Computed values

- MoN3Y (010) in #15: DFT (r2SCAN) E_vac − E_VBM 5.84 eV
- O6Rh2Te (110) in #58: r2SCAN+U surface energy 1.04 J m⁻²
- ordered Ga0.5Al0.5N in #26: hybrid DFT (HSE06) calculated band gap 4.38 eV
- BaGaGe (10-13) in #194: DFT (r2SCAN) WF 3.05 eV
- kusachiite (Bi2CuO4): DFT (r2SCAN) maximum on-site magnetic moment 0.62 μ_B, spontaneous magnetization 0.00 T, energy by which FM order is favored over the best competing order -11 meV per magnetic atom [measured: ordered moment 0.63 μB (for Cu, very low temperature)]
- As4CaGa2Sn in #121: HSEsol total magnetic moment per atom 0.00 μ_B/atom
- Cu2GeSe2Te in #36: r2SCAN+rVV10 ΔE_f -0.21 eV atom⁻¹
- FeSb3O7 in C2221: DFT (r2SCAN) ΔE_f -1.28 eV atom⁻¹